First-principles data

Q: What does r²SCAN+rVV10 give for the (100) surface of Sn2CuAu2Ni in Immm, no. 71 (7.9 Å film)?
A: The calculated band gap is 0.00 eV.

Task: estimate the HSE06 result for the (110) surface of CuWTa2 in P4/mmm, no. 123 (4.6 Å film) (remark: doubtful: it includes the strain energy of another functional's geometry).
Answer: γ_surf 2.56 J/m2

Task: estimate the HSE06 result for silicon replacing phosphorus in TiCaP2O8 in C2/m, no. 12 (1 in 6).
Answer: unit cell dimension a 8.142 Å, cell length b 5.246 Å, unit cell dimension c 6.958 Å, average nearest-neighbor distance at the 4-coordinate dopant site 1.627 Å and ΔV/V (per-atom volumes) 0.420 %

Q: What does PBEsol give for a neutral hydrogen interstitial defect in Zn2AgPd8 in C2/m, no. 12 (33-atom cell)?
A: The near-Fermi-level density of states (DOS, window half-width ≈ 0.4 eV) is 0.766 states/eV per atom.

Task: estimate the rVV10 result for a sheet of OsO2Cl2 in I4/mmm (3 layers) (remark: doubtful).
Answer: cleavage energy Ecl 0.37 J/m2

Q: What does r²SCAN+rVV10 give for sulfur replacing arsenic in Cs2GeAs2 in Ibam, no. 72 (1 in 12) (remark: doubtful: it includes the strain energy of another functional's geometry)?
A: The ΔE_sub is -0.59 eV.

Task: estimate the r²SCAN result for the (010) surface of VRbCl6 in C2/m, no. 12 (10.3 Å film).
Answer: EA 6.42 eV

Q: What does HSE06 give for nickel replacing platinum (next to 5 Ag and 3 Pt) in Ag5Pt5Sr2 in Pmmm, no. 47 (1 in 10)?
A: The near-Fermi-level density of states (DOS, window half-width ≈ 0.4 eV) is 0.290 states/eV per atom.

Q: What does HSE06 give for the (001) surface of InKS in Cmcm, no. 63 (15.0 Å film)?
A: The valence band maximum below the vacuum level is 3.78 eV.

Task: estimate the HSE06 result for the (111) surface of Ga6NiLa2 in Fm-3m, no. 225 (20.4 Å film).
Answer: WF 3.97 eV

Q: What does r²SCAN give for Ti5Sb3 in I4/mcm, no. 140?
A: The unit cell dimension a is 10.47 Å, the unit cell dimension c is 5.447 Å, the crystal density is 6.719 g/cm³, the average nearest-neighbour interatomic distance is 2.757 Å and the shortest interatomic contact is 2.723 Å.

Q: What does rMS-RPBEl give for Al2Sr3As4 in C2/m, no. 12?
A: The calculated band gap is 0.36 eV.

Q: What does SevenNet-0 (machine-learned potential) give for a neutral Pd vacancy (site 3 of 4) in NbCr2Pd9 in P4/mmm (48-atom cell, from the pure elements)?
A: The formation enthalpy is 1.29 eV.

Q: What does PBEsol give for ordered Si0.5Ge0.5C in Cm, no. 8?
A: The E_f is 0.05 eV per atom.

Q: What does PBEsol give for the (110) surface of GaPt2Zr2Sb in I-42d, no. 122 (4.4 Å film)?
A: The calculated band gap is 0.00 eV.

Task: estimate the r²SCAN result for neutral antisite manganese on the cobalt sublattice in CoMn2Cr in P4/mmm, no. 123 (32-atom cell, from the pure elements) (remark: doubtful).
Answer: formation enthalpy 1.02 eV

Task: estimate the PBEsol result for a (110)-oriented film of Al5NiRh2Ru2 (about 8 Å thick, with Cu for the outermost Ru).
Answer: calculated band gap 0.00 eV

Q: What does optB88-vdW give for neutral interstitial strontium in Cu2SrGeS4 in P3221, no. 154 (24-atom cell, from the pure elements) (remark: doubtful: it includes the strain energy of another functional's geometry)?
A: The formation enthalpy is -0.85 eV.

Task: estimate the optB88-vdW result for the (001) surface of Ba3Au2Ge4 in C2/m (9.0 Å film).
Answer: near-Fermi-level density of states (DOS, window half-width ≈ 0.2 eV) 0.708 states/eV per atom

Q: What does HSE06 give for zinc replacing indium (next to 2 As and 2 P) in Ga3In3PAs5 in Pm, no. 6 (1 in 6)?
A: The calculated max. energy gap near EF is 0.942 eV and the calculated energy gap between occupied and unoccupied states is 0.000 eV.

Task: estimate the r²SCAN+rVV10 result for Cu substituting for Mg (14-fold site) in Mg5PdAl in P4/mmm (1 in 20).
Answer: near-Fermi-level density of states (DOS, window half-width ≈ 0.4 eV) 0.328 states/eV per atom

Task: estimate the PBEsol result for the (100) surface of Cr2As in P4/nmm, no. 129 (8.7 Å film) (remark: doubtful).
Answer: γ_surf 2.06 J/m2

As measured, undoped SrO (Fm-3m) has a band gap of 5.8 eV.
Task: estimate the TPSSh result for erbium replacing strontium in rock-salt strontium oxide in Fm-3m, no. 225 (25% Er) (remark: doubtful).
Answer: calculated max. energy gap near EF 2.542 eV, calculated energy gap between occupied and unoccupied states 0.000 eV, total spin moment ms of the cell 2.667 Bohr magnetons and maximum atom-resolved spin moment 2.585 Bohr magnetons

Q: What does HSE06 give for the (110) surface of AuPtTi in I4mm, no. 107 (9.4 Å film)?
A: The WF is 4.79 eV.